Simulation summary

Compound & System & Method & Remark & Result \\
\hline
single niobium solute atom on a substitutional site 4.1 Å below the (111) surface of copper & - & BEEF-vdW on rescaled rev-vdW-DF2 geometries & the same calculation in rev-vdW-DF2 missed its lab check on pure metals & substitution energy (Nb taken from solid Nb, Cu returned to solid Cu) 1.24 eV \\
adsorbate-free Co (0001) facet & surface Co atom (bonded to 9 Co, and to O of the adsorbate; 0.1 Å below the adsorbate-free surface's top heavy atom; one of 2 alike) beside intact adsorbed MoOCl4, adsorbed at a surface density of 1.19 × 10¹⁴ per cm² & PBEsol ΔSCF on r²SCAN+rVV10 geometries & its lab check passed, but had no case like this; its calibration, in a metal, may not carry over; at best metastable, as a reacted form is lower; about the mean of a spin-split line & core-level Co 2p3/2 binding energy (from the Fermi level, calibrated to one measured line) 778.27 eV \\
an O vacancy near the interface of monoclinic ZrO2(001) on amorphous SiO2 & 0.6 Å into the amorphous SiO2 from interface 2, at a site bonded to 1 Si + 1 Zr & TASK & one site in one model; shallow levels aren't counted & stable charge with the Fermi level at the VBM of monoclinic ZrO2 2 e; stable charge with the Fermi level at the CBM of monoclinic ZrO2 -1 e \\
β-Si$_{3}$N$_{4}$(0001) with 6.0 NH$_{2}$/nm² and 6.0 NH/nm² & band of the Si-N stretch of NH2 bonded to Si (mixed with the motion of the slab's own bonds; 7 modes per cell) at the reacting site before the step N-H* + HfI4 → N-HfI3* + HI, 1.5 nm² per periodic cell & DFT (PBEsol) & such values missed their lab check in r2SCAN+rVV10 & harmonic wavenumber (intensity-weighted mean) 822 cm-1 \\